## LiCd2Cl5 (P3m1, no. 156)
TASK results
theoretical energy difference ΔEg between the smallest direct and fundamental band gaps in TASK: 0.16 eV